Q: What does rev-vdW-DF2 give for H₂ on the DMBD-covered Ru(101̄5) surface (1.8 DMBD nm⁻²) (1.69 nm² cell, dmbd: 2,3-dimethylbutadiene) (remark: an adsorbed state may be short-lived; it may split as it lands)?
A: The closest H(ads)–Ru(surf) contact is 1.73 Å and the H–H bond distance in the adsorbate is 0.96 Å.